Crystal  Symmetry  System  Theory  Change in relaxation volume upon pair formation [Å3]  max. displacement of a matrix atom [Å]  Partial charge on titanium from Bader analysis [e]  Nearest Ti–Cu separation [Å]  Offset Δr(Ti) from the lattice site [Å]  Partial charge on oxygen from Bader analysis [e]
copper  Fm-3m  interstitial O paired with Ti substituting for Cu, 108-site supercell, 1.81 Å apart, sharing 3 host neighbours, O beside 3 Cu  r2SCAN meta-GGA  2.1  0.39  1.54  2.61  0.06  -1.09